First-principles data

Task: estimate the r²SCAN result for AlRu12Si3 (P4/mmm) (on the lattice of Ni12AlSi3).
Answer: D(E) averaged from about 0.4 eV below to about 0.4 eV above EF 1.012 states/eV per atom

Task: estimate the r²SCAN result for Ga2MnSbO8 (Cmmm) (at 5 GPa).
Answer: D(E) averaged from about 0.4 eV below to about 0.4 eV above EF 0.244 states/eV per atom, degree of spin polarisation around EF 74.55 % and maximum atom-resolved spin moment 2.375 Bohr magnetons